a-InGaZnO4 obtained at a quenching rate of 3 K ps⁻¹, O atom (neighbours Ga at 1.81 Å (which has 4 O), Zn at 1.97 Å (5 O), In at 2.05 Å (4 O); 3.57 Å from the defect) at an O vacancy holding one H (charge 0; as H on metal; the missing O was bonded to 2 In, 1 Ga and 1 Zn; nearest metals In at 1.6 Å, Ga at 2.3 Å, Zn at 2.3 Å, In at 2.4 Å and Ga at 3.4 Å) by LAK on r2SCAN geometries (remark: a learned potential made the glass; it may ionize in a larger cell; this form is never the stable one in HSE06) -> spin-up minus spin-down s-electron count in the atomic PAW sphere 0.006 electrons, atomic p spin population (PAW sphere) 0.061 electrons